Q: What does rev-vdW-DF2 give for the PF₂O adsorbate on Co(0001)?
A: The minimum adsorbate–surface O–Co distance is 2.13 Å, the minimum adsorbate–surface P–Co distance is 2.10 Å, the O–P bond distance in the adsorbate is 1.57 Å and the P–F bond distance in the adsorbate is 1.59 Å.